Cs2KMoF6 [Fm-3m] / HSE06 / calculated energy band gap 4.20 eV
Ta5V2 [R-3m, rhombohedral] / HSE06 / average DOS within approximately ±0.2 eV of the Fermi level 1.060 states/eV per atom
Al2GeLaZn [I4mm, tetragonal] / PET-OMAD-S (machine-learned potential) / second-order elastic constant C44 22.14 GPa / Hill-averaged Poisson ratio 0.346 / longitudinal wave velocity of the polycrystalline aggregate 4.299 km/s / aggregate shear-wave velocity VS 2.085 km/s / ΘD (elastic) 259.8 K
C4H20B4Cl2N2O6 [P-1, triclinic], at 2 gigapascals / r2SCAN+D3(BJ) / cell volume per atom 8.2 A^3/atom
RuSe4Sr2 [I4/mmm, tetragonal] / SCAN (remark: doubtful: it includes the strain energy of another functional's geometry) / ΔEf -1.13 eV atom⁻¹
O7SiSr3Ti [I4mm, tetragonal] / HSEsol (remark: doubtful) / harmonic average of the effective mass of holes over crystal directions 5.120 m_e
wolframite-type MgO4W, +1% biaxial strain in (001), no Poisson relaxation / mTASK / calculated smallest valence-to-conduction band gap at the same k-point 4.526 eV [experiment: unstrained MgO4W (wolframite, P2/c): band gap 4.06 eV (direct, optical absorption)]
GaBiSe2 [R-3m], on the lattice of GaBiTe2 / PBEsol / calculated energy band gap 0.00 eV
Cs2SeS2 [Cmc21] / PBEsol / harmonic average of the effective mass of holes over crystal directions 2.250 m_e
Be2Mg2Te5Zn [R3m, rhombohedral], at 1 gigapascals / r2SCAN / ΔV/V -1.639 %
B2GaMn5 [I4/mcm, tetragonal], using the Mn5B2Si cell parameters / PBEsol / magnetization M 0.76 μB/atom
SnU [P4/mmm, tetragonal] / PBEsol / lowest zone-centre optic mode frequency (negative when imaginary) 87.85 1/cm